Simulation summary

In the lab, Mg3P2 (Ia-3) shows a band gap of 1.6 eV (approximate value). We ran r²SCANh on Mg3P2 (magnesium phosphide) (space group No. 224) and found that its theoretical electronic band gap is 1.87 eV. We ran r²SCAN on NNi2Rb (space group No. 227) and found that its largest atomic magnetic moment is 0.83 μ_B, its magnetization is 0.32 T, its absolute DOS spin polarization at E_F is 100 % and its energy of the lowest non-ferromagnetic order relative to the ferromagnetic state is 30 meV per magnetic atom. We ran r²SCAN+rVV10 on BeF4H3KO (space group No. 143) and found that its volumetric mass density is 2.15 g/cm³, its energy above the convex hull of competing phases is 37 meV/atom and its E_coh per atom is 4.17 eV/atom. We ran r²SCAN+rVV10 on Be2C2W (space group No. 194) and found that its average volume per atom is 8.0 Å³/atom. We ran r²SCAN+rVV10 on elpasolite F6NaRb2Y and found that its formation energy is -3.62 eV/atom. When F6FeTc (space group No. 2) is calculated with r²SCAN+U, the average volume per atom is 13.1 Å³/atom. In experiments on BePo (F-43m), the density is 7.3 g/cm³ (sphalerite). When zinc-blende beryllium polonide (space group No. 216) is calculated with r²SCAN+rVV10, the volumetric mass density is 7.24 g/cm³, the energy above the convex hull of competing phases is -105 meV/atom and the E_coh per atom is 3.28 eV/atom. When LaMnO6Ru (space group No. 149) is calculated with r²SCAN with spin-orbit coupling, self-consistent, the self-consistent r2SCAN magnetocrystalline anisotropy constant K is 1.26 MJ/m³ and the self-consistent r2SCAN magnetic anisotropy energy per magnetic atom is 0.456 meV.